| Formula | Case | Functional | Remark | ⁷¹Ga quadrupole coupling C_Q (eQV_zz/h) [MHz] | EFG asymmetry parameter η |
|---|---|---|---|---|---|
| amorphous InGaZnO₄ with a low mass density of 4.75 g cm⁻³ | Ga atom (neighbours O at 1.84, 1.85 and 1.86 Å; H at 1.54 Å; nearest metal Zn at 2.75 Å; 1.54 Å from the defect) at an O vacancy holding one H (charge -1; as H on metal; the missing O was bonded to 1 In, 1 Ga and 1 Zn; nearest metals In at 1.7 Å, Zn at 1.8 Å, Ga at 2.3 Å, In at 3.7 Å and In at 4.2 Å) | LAK on r2SCAN geometries | such values missed their lab check; a learned potential made the glass; metals trap two of the electrons, and in HSE06 such forms are almost never as stable as charge +1 | -23.8 | 0.63 |
| Ga₂O₃ in the amorphous state | Ga atom (bonded to 4 O; 3.50 Å from the defect) at an O vacancy holding one H (charge -1; as H on metal; the missing O was bonded to 3 Ga; nearest metals Ga at 1.6 Å, Ga at 1.9 Å, Ga at 2.4 Å, Ga at 3.2 Å and Ga at 3.5 Å) | r²SCAN | such values missed their lab check; a learned potential made the glass; metals trap two of the electrons, and in HSE06 such forms are almost never as stable as charge +1; the sign means little, as η is near 1 | 11.9 | 0.96 |
| amorphous oxide with a metal composition of In:Ga:Zn = 1:3:2 | Ga atom (bonded to 5 O; to 4 O without the defect; 3.24 Å from the defect) at an O vacancy holding one H (charge +1; as H on metal; the missing O was bonded to 1 In and 2 Ga; nearest metals Ga at 1.8 Å, In at 2.1 Å, Ga at 2.8 Å, Ga at 3.2 Å and Ga at 3.2 Å) | r²SCAN | such values missed their lab check; a learned potential made the glass | -11.1 | 0.51 |
| amorphous In-Ga oxide (In:Ga = 1:1) | Ga atom (bonded to 4 O; 3.79 Å from the defect) at an O vacancy holding two H (charge +2; as one H on metal and a hydroxyl; the missing O was bonded to 1 In and 2 Ga; nearest metals Ga at 1.8 Å, Ga at 1.9 Å, In at 2.4 Å, Ga at 3.4 Å and In at 3.8 Å) | r²SCAN | such values missed their lab check; a learned potential made the glass | 7.6 | 0.66 |